Simulation summary

Within r2SCAN, a (10-12) slab of hexagonal Hf2PbB (No. 194) is found to have a work function Φ of 3.4 eV.

The (101) surface of PtIn (C2/m) was studied in r2SCAN, where its work function Φ equals 4.6 eV.